Simulation summary

compound; symmetry; system; functional; result; observed
InAlN2; Cm; -; r²SCAN; "lattice constant a 12.12 Å; unit-cell edge length b 3.306 Å; c 5.783 Å; crystal density 5.496 g/cm3; mean nearest-neighbor separation 1.958 Å; β (conventional cell) 117.7 deg"; -
trigonal PtS2 (platinum disulfide); #164; -; PBE+D3(BJ); "lattice constant a 3.579 Å; c 4.668 Å; crystal density 8.312 g/cm3; mean nearest-neighbor separation 2.392 Å; average interlayer distance d 4.668 Å"; a = 3.537 Å (CdI2 type), density 7.66 g/cm³ (hexagonal, powder)
orthorhombic MgF2 (magnesium fluoride); #74; Zn incorporated on the Mg sublattice (Zn_Mg), 1 out of 8; GGA-PBE; "lattice constant a 3.920 Å; unit-cell edge length b 6.413 Å; c 8.979 Å; ⟨d_NN⟩ (dopant site, 5-fold coordination) 2.009 Å; relative change in mean atomic volume 0.985 %"; -
monoclinic ordered W0.5Mo0.5Ni2; #12; -; GGA-PBEsol; "lattice constant a 8.434 Å; unit-cell edge length b 2.608 Å; c 7.215 Å; crystal density 11.91 g/cm3; mean nearest-neighbor separation 2.522 Å; β (conventional cell) 115.3 deg"; -